- Mg1 N2 Zr1 in I4_1/amd, (001) face, N-terminated, with MgZr beneath: r2SCAN occupied surface-state energy relative to the VBM 0.33 eV, directionally averaged tensile surface stress 3.5 N/m